Computed values

Task: estimate the LAK result for a 2D form of Mg1 O4 Sn3 (remark: doubtful).
Answer: E_vac − E_CBM 2.21 eV

Q: What does rVV10 give for Se incorporated on the S sublattice (6-fold site) in Bi3 S2 Te1 (space group P3̄m1) (1-in-12 replacement)?
A: The substitution energy E_sub is 0.25 eV.